bulk anatase (I41/amd) TiO2 | PBEsol on r2SCAN+rVV10 geometries (remark: not checked against measurements; these methods wrongly put other TiO2 phases below rutile) | energy relative to the bulk rutile (P42/mnm) phase: -63.4 meV per cation